Compound	Symmetry	System	Theory	Remark	Electron effective mass [mₑ]	experiment
Hg₂ZnS₃	P3m1	-	PBEsol	doubtful: the gap is so narrow that the bands may be inverted	0.03	-
wurtzite boron nitride	-	at 7.5 GPa	PBEsol	-	0.40	-
KTaO₃ (KTO)	Pm3̄m	(001) in-plane biaxial strain of -1.2%	PBE	-	0.39	unstrained KTaO3 (perovskite, Pm-3m): electron mass 0.69 m_e
LiF	Fm-3m	-0.5% biaxial strain in the (111) plane	revPBE	-	0.90	-
ScAlN2	R-3m	-0.8% biaxial strain in the (0001) plane	LDA	-	0.35	-
ScYGaN₃	P3m1	in the ScInGaN₃ lattice	r2SCAN	-	0.36	-
GaBP2	P3m1	-	PBE	-	0.32	-
ordered Cs₀.₇₅Rb₀.₂₅H	Pm3̄m	-	PBEsol	-	0.47	-
SnO₂ (stannic oxide)	P3̄m1	-	LDA	-	0.28	SnO2 (P42/mnm): electron mass 0.3 m_e (density-of-states)
cubic boron arsenide	-	(001) in-plane biaxial strain of +2.4%	r2SCAN	-	0.30	-
NaNO₂ (sodium nitrite)	Imm2	(010) in-plane biaxial strain of +1%	LDA	-	2.60	-
ordered Mg₀.₅Zn₀.₅Se	R3̄m	-	PW91	-	0.21	-
Ga₂YN₃	I4̄m2	-	PBEsol	-	0.18	-
layered LCO	R3̄m	-	r2SCAN	-	1.61	-
GaP (gallium(III) phosphide)	-	-	LDA+SOC	-	0.30	electron mass 0.25 m_e (n-type, cyclotron mass, B along [100], pulsed-field cyclotron resonance)
InP (indium(III) phosphide)	-	-	PW91	-	0.05	electron mass 0.08 m_e (zincblende, 298 K)
antiperovskite Ca₃NSb	-	-0.8% [001] uniaxial strain	TASK	-	0.26	-
YScInN₃	P3m1	-	PBE+SOC	-	0.47	-
AlAs (aluminum arsenide)	-	under biaxial strain of +2% in the (111) plane, other dimensions fixed	MS2	-	0.33	unstrained AlAs (F-43m): electron mass 0.71 m_e (low temperature)
zinc blende beryllium selenide	F4̄3m	(001) in-plane biaxial strain of -0.75%	PBE	-	0.35	-
InAlSb2	P-4m2	-	PBEsol	-	0.04	-
cubic caesium cadmium bromide	-	-	r2SCAN	-	0.19	-
ScTaO₄ (scandium tantalate)	I4̄m2	-	r2SCAN	doubtful	0.52	-
cubic aluminium phosphide	-	at 4 GPa	rSCAN	-	0.31	-